Q: What does r2SCAN+rVV10 give for initially bare Si(111)-(2×2) adatom–rest-atom surface after adsorption of 3.9 HF per nm² (A = 1.53 nm² per surface cell) (remark: a rebuilt layer, which a real surface needn't reach; from a provisional projection)?
A: The ⟨ICOHP⟩ of H–Si bonds, added H bound to 1 Si is -6.01 eV and the mean ICOBI per H–Si bond, added H with 1 Si neighbours is 0.94.